DFT results

Q: What does HSE06 give for V_O–H complex near the a-SiO₂/a-InGaZnO₄ interface (in the amorphous InGaZnO₄, 2.2 Å away from interface 1) (remark: one site in one model; one charge is only metastable; the passivant doesn't stay bonded at the defect; includes a wider rearrangement of the stack; its depth differs with its charge; this method missed its lab check)?
A: The trap energy ET − EV for the +3/+2 transition, with respect to the a-InGaZnO₄ valence band is 3.79 eV.